DFT results

r2SCAN run on Ni6Cu2Zn (space group Fmmm) finished: volume per atom = 10.9 Å³/atom
PBEsol run on Ca4Bi2O (space group I4/mmm) finished: volume per atom = 25.8 Å³/atom
rVV10 run on CFN (space group Imm2) finished: volume per atom = 15.5 Å³/atom
LDA run on VWZn (space group P3m1) finished: volume per atom = 13.7 Å³/atom